DFT results

Formula	Symmetry	Case	Theory	Result
thallium monoselenide (TlSe)	#140	(101) surface, thickness t = 10.3 Å	LDA	mean distance to the nearest neighbour 2.706 Å; distance between the film's outermost nuclei 8.853 Å; shortest distance between two atoms 2.549 Å
V2O5	-	(010) film, about 12 Å thick, with Se for the outermost O	PBEsol	mean distance to the nearest neighbour 1.760 Å; height between the outermost atoms 11.92 Å; distance from a replaced site to the nearest atom of the rest of the film 2.343 Å
(11-20)-oriented CdZnNF surface	#156	thickness t = 8.5 Å	PBEsol	mean distance to the nearest neighbour 2.039 Å; distance between the film's outermost nuclei 7.114 Å; shortest distance between two atoms 1.874 Å
palladium ditelluride (PdTe₂)	#205	(111) surface, thickness t = 7.6 Å	PBEsol	mean distance to the nearest neighbour 2.635 Å; distance between the film's outermost nuclei 6.217 Å; shortest distance between two atoms 2.600 Å
(11-20)-oriented Hf₄CN₃ surface	#166	thickness t = 8.0 Å	PBEsol	mean distance to the nearest neighbour 2.164 Å; distance between the film's outermost nuclei 6.446 Å; shortest distance between two atoms 2.101 Å
(001)-oriented Hf₂Cd surface	#139	thickness t = 20.6 Å	PBE	mean distance to the nearest neighbour 3.074 Å; distance between the film's outermost nuclei 18.04 Å; shortest distance between two atoms 3.055 Å
(110)-oriented ordered PtGe₀.₅Si₀.₅ surface	#99	thickness t = 4.9 Å	PBEsol	mean distance to the nearest neighbour 2.455 Å; distance between the film's outermost nuclei 2.566 Å; shortest distance between two atoms 2.435 Å
(11-20)-oriented VGe₂Sb surface	#160	thickness t = 5.5 Å	PBEsol	mean distance to the nearest neighbour 2.515 Å; distance between the film's outermost nuclei 4.428 Å; shortest distance between two atoms 2.283 Å
(100)-oriented orthorhombic perovskite barium zirconium sulfide surface	-	thickness t = 7.1 Å	PBEsol	mean distance to the nearest neighbour 2.554 Å; distance between the film's outermost nuclei 6.245 Å; shortest distance between two atoms 2.336 Å
(010)-oriented Nb₂CN surface	#12	thickness t = 4.7 Å	PBE	mean distance to the nearest neighbour 2.141 Å; distance between the film's outermost nuclei 3.214 Å; shortest distance between two atoms 2.092 Å
(11-20)-oriented HgMg₃S₃Se surface	#156	thickness t = 6.2 Å	PBE	mean distance to the nearest neighbour 2.438 Å; distance between the film's outermost nuclei 4.507 Å; shortest distance between two atoms 2.372 Å
(010)-oriented ordered Si₁.₅Ge₀.₅C surface	#9	thickness t = 10.1 Å	PBEsol	mean distance to the nearest neighbour 1.947 Å; distance between the film's outermost nuclei 9.496 Å; shortest distance between two atoms 1.783 Å
HfZrN2	P4/mmm	(110) surface, 6.8 Å film	PBE	mean distance to the nearest neighbour 2.221 Å; distance between the film's outermost nuclei 4.804 Å; shortest distance between two atoms 2.144 Å
(11-20)-oriented SrLa surface	#187	thickness t = 5.8 Å	PBEsol	mean distance to the nearest neighbour 3.426 Å; distance between the film's outermost nuclei 4.410 Å; shortest distance between two atoms 2.812 Å
NiFe	-	(001) thin film, approximately 9 Å in thickness, {10-10}-oriented in the parent hexagonal frame, ruthenium in place of the outermost iron	PBEsol	mean distance to the nearest neighbour 2.468 Å; height between the outermost atoms 7.283 Å; distance from a replaced site to the nearest atom of the rest of the film 2.481 Å
MnFeTe₂	#115	nanosheet, 2L	rev-vdW-DF2	mean distance to the nearest neighbour 2.572 Å; height between the outermost atoms 10.10 Å; mean spacing of the layers 6.460 Å